[MS-B86bl] (112̄0) AgAlZr surface (space group P6̄m2, no. 187), 11.2 Å slab: electronic DOS in a window of about ±0.2 eV centered on the Fermi energy = 0.834 states/eV per atom
[r2SCAN meta-GGA] Ge₂LaPd, (001)-oriented film, t ≈ 9 Å, outermost La atoms replaced with Y: electronic DOS in a window of about ±0.2 eV centered on the Fermi energy = 0.457 states/eV per atom
[HSE06 hybrid DFT] (010) Ba₆FO₅ surface (space group C2/m, no. 12), 17.4 Å slab: electronic DOS in a window of about ±0.2 eV centered on the Fermi energy = 0.253 states/eV per atom
[HSEsol] (001) GeNiTa surface (space group Pnma, no. 62), 7.1 Å slab: electronic DOS in a window of about ±0.2 eV centered on the Fermi energy = 0.508 states/eV per atom
[r2SCAN meta-GGA] Rh2InSn, (100) film, about 9 Å thick ({110} on the underlying cubic axes), with Fe for the outermost In: electronic DOS in a window of about ±0.2 eV centered on the Fermi energy = 0.565 states/eV per atom, spin polarization near the Fermi level = -32.49 %, largest local magnetic moment (spin contribution) = 3.455 Bohr magnetons
[r2SCAN meta-GGA] (110) Fe₃Pd₅ surface (space group P4/mmm, no. 123), 7.6 Å slab: electronic DOS in a window of about ±0.2 eV centered on the Fermi energy = 0.746 states/eV per atom, spin polarization near the Fermi level = -58.56 %, largest local magnetic moment (spin contribution) = 3.410 Bohr magnetons
[WC] (112̄0) GeRuTa surface (space group P6̄m2, no. 187), 10.6 Å slab: electronic DOS in a window of about ±0.2 eV centered on the Fermi energy = 0.852 states/eV per atom
[rev-vdW-DF2] VHf3NbC5 (space group Imm2), (010) surface, 6.7 Å film: electronic DOS in a window of about ±0.2 eV centered on the Fermi energy = 0.270 states/eV per atom
[r2SCAN meta-GGA] (100) Ge₂PtZr₂ surface (space group C2/m, no. 12), 8.9 Å slab: electronic DOS in a window of about ±0.2 eV centered on the Fermi energy = 0.645 states/eV per atom
[r2SCAN meta-GGA] Au₄BaLa (space group I4̄m2, no. 119): electronic DOS in a window of about ±0.2 eV centered on the Fermi energy = 0.518 states/eV per atom
[HSE06 hybrid DFT] TiCo (space group Pnma), (100) surface, 7.8 Å film: electronic DOS in a window of about ±0.2 eV centered on the Fermi energy = 0.511 states/eV per atom
[DFT (PBEsol)] (111) AuCu3-type Pd₃Y surface, 9.4 Å slab: electronic DOS in a window of about ±0.2 eV centered on the Fermi energy = 0.506 states/eV per atom
[r2SCAN meta-GGA] (001) AuPd₄ surface (space group Immm, no. 71), 13.9 Å slab: electronic DOS in a window of about ±0.2 eV centered on the Fermi energy = 1.793 states/eV per atom
[HISS] (110) Au₅In₂ surface (space group C2/c, no. 15), 9.6 Å slab: electronic DOS in a window of about ±0.2 eV centered on the Fermi energy = 0.251 states/eV per atom
[HSE06 hybrid DFT] RuIr3 (space group P63/mmc), (0001) surface, 10.9 Å film: electronic DOS in a window of about ±0.2 eV centered on the Fermi energy = 0.809 states/eV per atom
[DFT-LDA] (100) In₃NSb₂ surface (space group I4̄m2, no. 119), 8.4 Å slab: electronic DOS in a window of about ±0.2 eV centered on the Fermi energy = 0.191 states/eV per atom
[vdW-DF3-opt2] (001) Cu₆Pt₅Zn surface (space group Immm, no. 71), 11.4 Å slab: electronic DOS in a window of about ±0.2 eV centered on the Fermi energy = 0.563 states/eV per atom
[r²SCAN+SOC] Sc5Ag4In (space group P4/mmm), (110) surface, 7.2 Å film: electronic DOS in a window of about ±0.2 eV centered on the Fermi energy = 1.001 states/eV per atom
[BEEF-vdW] (101) β-MoNi₄ surface, 6.0 Å slab: electronic DOS in a window of about ±0.2 eV centered on the Fermi energy = 1.307 states/eV per atom
[rev-vdW-DF2] (110) Al₃CuNi₂ surface (space group P4/mmm, no. 123), 8.2 Å slab (remark: doubtful): electronic DOS in a window of about ±0.2 eV centered on the Fermi energy = 0.378 states/eV per atom
[TM] (110) IrPtRh₂ surface (space group P4/mmm, no. 123), 9.6 Å slab: electronic DOS in a window of about ±0.2 eV centered on the Fermi energy = 1.434 states/eV per atom
[r2SCAN meta-GGA] (100) Cu₃Pt surface (space group I4/mmm, no. 139), 3.7 Å slab: electronic DOS in a window of about ±0.2 eV centered on the Fermi energy = 0.461 states/eV per atom
[HSE06 hybrid DFT] (010) BiMnO₄ surface (space group Cmmm, no. 65), 13.5 Å slab: electronic DOS in a window of about ±0.2 eV centered on the Fermi energy = 0.100 states/eV per atom, spin polarization near the Fermi level = 100 %, largest local magnetic moment (spin contribution) = 3.297 Bohr magnetons
[HSE12s+SOC] Ni2CuSb (space group Fm-3m), (110) surface, 4.2 Å film: electronic DOS in a window of about ±0.2 eV centered on the Fermi energy = 0.531 states/eV per atom
[HSE06 hybrid DFT] (010) Ag₅Ba₆Pd surface (space group Cmmm, no. 65), 16.7 Å slab: electronic DOS in a window of about ±0.2 eV centered on the Fermi energy = 0.806 states/eV per atom
[BLYP] (101) Co₂CsS₂ surface (space group I4/mmm, no. 139), 7.1 Å slab: electronic DOS in a window of about ±0.2 eV centered on the Fermi energy = 1.072 states/eV per atom, spin polarization near the Fermi level = -18.16 %, largest local magnetic moment (spin contribution) = 1.727 Bohr magnetons
[HSE12] (111) BNb₂Ru₆ surface (space group Fm3̄m, no. 225), 4.5 Å slab: electronic DOS in a window of about ±0.2 eV centered on the Fermi energy = 0.830 states/eV per atom
[DFT-LDA] SnGeSe3 (space group P-31m), sheet, 2 layers: electronic DOS in a window of about ±0.2 eV centered on the Fermi energy = 0.472 states/eV per atom
[MGGAC] GaPt₅Zn₄ (space group P4/mmm, no. 123): electronic DOS in a window of about ±0.2 eV centered on the Fermi energy = 0.223 states/eV per atom
[HSE06 hybrid DFT] Si₂Y, (110)-oriented film, t ≈ 8 Å, outermost Y atoms replaced with Lu: electronic DOS in a window of about ±0.2 eV centered on the Fermi energy = 0.370 states/eV per atom
[HSE06 hybrid DFT] Cu₂Pt₃ (space group P3̄m1, no. 164): electronic DOS in a window of about ±0.2 eV centered on the Fermi energy = 0.480 states/eV per atom
[DFT (PBEsol)] ordered TiGe₀.₅Si₁.₅ (space group Pmm2, no. 25): electronic DOS in a window of about ±0.2 eV centered on the Fermi energy = 0.476 states/eV per atom